* AlCuSSe [Cc]: r2SCAN (remark: signs depend on the cell's orientation) piezoelectric strain tensor component d11 -1.3 pC/N, piezoelectric strain tensor component d12 -0.1 pC/N, piezoelectric strain tensor component d13 0.6 pC/N, piezoelectric strain tensor component d15 -2.1 pC/N, piezoelectric strain tensor component d24 2.2 pC/N, piezoelectric strain tensor component d26 -0.1 pC/N
* F5OV2 [P1]: r2SCAN+U and HSE06 (remark: signs depend on the cell's orientation) piezoelectric strain tensor component d21 -3.5 pC/N, piezoelectric strain tensor component d22 -1.9 pC/N, piezoelectric strain tensor component d23 0.4 pC/N, piezoelectric strain tensor component d24 -0.6 pC/N, piezoelectric strain tensor component d25 3.5 pC/N, piezoelectric strain tensor component d26 -0.2 pC/N
* MgO6V3 [P1]: r2SCAN+U and HSE06 (remark: signs depend on the cell's orientation) piezoelectric strain tensor component d31 1.6 pC/N, piezoelectric strain tensor component d32 10.4 pC/N, piezoelectric strain tensor component d33 1.5 pC/N, piezoelectric strain tensor component d34 -9.7 pC/N, piezoelectric strain tensor component d35 -13.2 pC/N, piezoelectric strain tensor component d36 13.0 pC/N
* melilite-type Ba2FeGe2O7: r2SCAN+U and HSE06 (remark: signs depend on the cell's orientation) piezoelectric strain tensor component d14 4.2 pC/N, piezoelectric strain tensor component d36 -1.8 pC/N
* Be3Mn4Si3O12S [P-43n]: r2SCAN+U and HSE06 (remark: signs depend on the cell's orientation) piezoelectric strain tensor component d14 3.1 pC/N
* Mg2MoN4Sr [Pmn21]: r2SCAN (remark: signs depend on the cell's orientation) piezoelectric strain tensor component d15 1.2 pC/N, piezoelectric strain tensor component d24 17.3 pC/N, piezoelectric strain tensor component d31 6.0 pC/N, piezoelectric strain tensor component d32 -0.7 pC/N, piezoelectric strain tensor component d33 -7.3 pC/N
* Ho2Be2SiO7 [P-421m]: r2SCAN (remark: signs depend on the cell's orientation) piezoelectric strain tensor component d14 6.5 pC/N, piezoelectric strain tensor component d36 3.2 pC/N
* As2K3LaO8 [P21]: r2SCAN (remark: signs depend on the cell's orientation) piezoelectric strain tensor component d34 2.6 pC/N, piezoelectric strain tensor component d36 0.1 pC/N
* Al4Ba3F4O16Sr9 [P422]: r2SCAN (remark: signs depend on the cell's orientation) piezoelectric strain tensor component d14 -0.9 pC/N
* CuO8W2Zn [P1]: r2SCAN and HSE06 (remark: signs depend on the cell's orientation) piezoelectric strain tensor component d11 -5.1 pC/N, piezoelectric strain tensor component d12 2.1 pC/N, piezoelectric strain tensor component d13 -6.3 pC/N, piezoelectric strain tensor component d14 -10.8 pC/N, piezoelectric strain tensor component d15 -18.6 pC/N, piezoelectric strain tensor component d16 -2.5 pC/N
* Bi3(TeO6)(BO3) [P63]: r2SCAN (remark: signs depend on the cell's orientation) piezoelectric strain tensor component d14 0.2 pC/N, piezoelectric strain tensor component d15 6.9 pC/N, piezoelectric strain tensor component d31 1.7 pC/N, piezoelectric strain tensor component d33 13.2 pC/N
* AlLa3S6 [Cmc21]: r2SCAN+rVV10 and r2SCAN (remark: signs depend on the cell's orientation) piezoelectric strain tensor component d15 3.8 pC/N, piezoelectric strain tensor component d24 -1.4 pC/N, piezoelectric strain tensor component d31 0.1 pC/N, piezoelectric strain tensor component d32 -1.8 pC/N, piezoelectric strain tensor component d33 -0.1 pC/N